Formula  Symmetry  Functional  Nearest-neighbour Br–Cl distance [angstrom]  Nearest-neighbour Fr–Cl distance [angstrom]
FrBrCl2  R-3m  r2SCAN+rVV10  2.41  3.51